DFT results

| Compound | Space group | System | Functional | d_min(Ru–Ru) [Å] | Smallest separation between any ruthenium atom and its nearest aluminum neighbour [Å] | d_min(Al–Al) [Å] |
|---|---|---|---|---|---|---|
| Ru2Al3 | I4/mmm, tetragonal | random substitution of ruthenium by aluminum, 6.0 per 100 lattice sites, or 15% of the Ru sites | GGA-PBEsol | 2.99 | 2.46 | 2.57 |